Calculated properties

compound, system, theory, remark, energy of the broken-symmetry singlet relative to the triplet [kJ/mol]
gaseous [V(OEt)4]2, -, ωB97M-V//PBE0-D3(BJ), a ground state's spin is unsure, 0.3
gaseous IrF, -, r²SCAN-D4//PBE0-D3(BJ), spin-orbit coupling is treated only roughly, 32.9
gaseous TaI3, -, PBE0-D3(BJ), -, 19.5
gaseous Bi(NMe2), -, PBE0-D3(BJ), a ground state's spin is unsure, 15.1
gaseous RuF6, -, PBE0-D3(BJ), -, 29.0
gaseous [V(OiPr)4]2, -, r²SCAN-D4//PBE0-D3(BJ), a ground state's spin is unsure, 0.6
gaseous Ru(Me-amd)2, "Me-amd: N,N'-dimethylacetamidinato", r²SCAN-D4//PBE0-D3(BJ), -, 25.6
gaseous CrF4, -, PBE0-D3(BJ), -, 59.0
gaseous NiCl2(OMe2), -, ωB97M-V//PBE0-D3(BJ), -, 61.1
gaseous Ru(guan)2, "guan: N,N'-diisopropyl-2-dimethylamidoguanidinato", ωB97M(2)//PBE0-D3(BJ), -, 48.1
gaseous Ti(NMe2)2, -, ωB97M-V//PBE0-D3(BJ), -, 25.9
gaseous Fe(PF3)3, -, r²SCAN-D4//PBE0-D3(BJ), -, 67.7